ferroelectric lithium tantalate (R3c), manganese-for-tantalum substitution by HSE (remark: a less sure level; less sure for a partly filled d or f shell; a charge may not be stable; the host's gap is unsure; this method missed its lab check) -> (2+/1+) CTL above the VBM 1.04 eV, (2+/1+) CTL below the CBM 4.39 eV, (1+/0) CTL above the VBM 1.10 eV, (1+/0) CTL below the CBM 4.32 eV, (0/1-) CTL above the VBM 1.20 eV, (0/1-) CTL below the CBM 4.23 eV
zircon-type ZrSiO4, phosphorus–lanthanum defect pair (P_Si–La_Zr), most stable geometry for each charge state by HSEsol (remark: its two charges lie on unlike sites or axes; not checked against measurements) -> (0/2-) CTL above the VBM 5.95 eV, pressure coefficient of ε(0/-2) − EV 21 meV/GPa, pressure coefficient of the (0/-2) transition level relative to the conduction band, as depth below the CBM 4 meV/GPa
monoclinic hafnium dioxide, interstitial iron atom, most stable geometry for each charge state by r²SCAN (remark: not checked against measurements) -> (3+/2+) CTL above the VBM 1.49 eV, pressure coefficient of ε(+3/+2) − EV -3 meV/GPa, pressure coefficient of the (+3/+2) transition level relative to the conduction band, as depth below the CBM 8 meV/GPa
4H-silicon carbide, vanadium-for-silicon substitution adjacent to a scandium-for-silicon substitution, kk configuration on Si sites, total magnetic moment 0 μ_B for q = 0 and 1 μ_B for q = -1, metastable configuration for q = 0 by DD-r2SCAN -> (0/1-) CTL above the VBM 1.71 eV, (0/1-) CTL below the CBM 1.79 eV
an extra Pd atom in amorphous Si3N4, mean over cells' lowest sites by r²SCAN (remark: not checked against measurements; a learned potential made the glass; the guest binds to a flaw of the glass in some cells) -> (2+/1+) CTL above the VBM 0.35 eV, (1+/0) CTL above the VBM 0.72 eV
AlGa3P4 (P-43m), sulfur-for-phosphorus substitution, atomically ordered alloy by r2SCAN with HSE06 band edges + a hydrogenic model with r2SCAN's band mass (remark: this method missed its lab check) -> (1+/0) CTL above the VBM 2.25 eV, (1+/0) CTL below the CBM 0.04 eV
wurtzite beryllia (P6_3mc), interstitial hydrogen atom, spin magnetic moments of 1 and 0 μB in charge states 0 and -1, respectively by HSE (remark: one charge is never the lowest (negative U)) -> (0/1-) CTL above the VBM 4.76 eV, (0/1-) CTL below the CBM 4.80 eV
rutile stannic oxide, osmium-for-tin substitution, spin magnetic moments of 3 and 2 μB in charge states +1 and 0, respectively by HSE -> (1+/0) CTL above the VBM 2.15 eV, (1+/0) CTL below the CBM 0.71 eV